First-principles data

NiRhF6 [R-3], biaxially strained by -2.4% in the (0001) plane | HSE06 | net magnetic moment 0.4 μB per atom